DFT results

With PBEsol, we obtain for NiAs-type MoN in P63/mmc (-2% uniaxial strain along [1-100]) a D(E) averaged from about 0.2 eV below to about 0.2 eV above E<sub>F</sub> of 0.458 states/eV per atom and an average Fermi velocity of 7.101 10⁵ m/s.
Calculations on GaTaSe4 in P2/m (+3% uniaxial strain along [001]) with rev-vdW-DF2 yield a D(E) averaged from about 0.2 eV below to about 0.2 eV above E<sub>F</sub> of 0.302 states/eV per atom, a strain energy of 5.008 meV/atom and a uniaxial tensile stress (negative in compression) of 2.212 GPa.
Calculations on GeO<sub>8</sub>Zr<sub>3</sub> in I-42m (+1.6% biaxial strain parallel to (001)) with PET-OMat-S+D3(BJ) (machine-learned potential) yield a strain energy of 8.057 meV/atom and an average in-plane stress (tensile positive) of 7.171 GPa.
With PET-OMat-S (machine-learned potential), we obtain for C<sub>2</sub>Li<sub>2</sub>Pd in P-3m1 a volume per atom of 13 Å³/atom.